r2SCAN meta-GGA run on orthorhombic Y3AlO6 (space group No. 58) finished: shear modulus = 93 GPa, E-modulus = 239 GPa
r2SCAN meta-GGA run on monoclinic Ca2PdGa3 (space group No. 8) finished: shear modulus = 34 GPa, E-modulus = 88 GPa
r2SCAN meta-GGA run on hexagonal DyAgSi (space group No. 189) finished: shear modulus = 60 GPa, E-modulus = 149 GPa
r2SCAN+D4 run on rhombohedral Y4As3 (space group No. 166) finished: shear modulus = 36 GPa, E-modulus = 91 GPa
r2SCAN meta-GGA run on BaCa2Si3O9 (space group P-1) finished: shear modulus = 44 GPa, E-modulus = 113 GPa
r2SCAN meta-GGA run on hexagonal LiPt (space group No. 187) finished: shear modulus = 56 GPa, E-modulus = 146 GPa
r2SCAN meta-GGA run on PaRhAl5 (space group P4/mmm) finished: shear modulus = 82 GPa, E-modulus = 198 GPa
r2SCAN+U run on monoclinic Ti2VO5 (space group No. 15) finished: shear modulus = 86 GPa, E-modulus = 223 GPa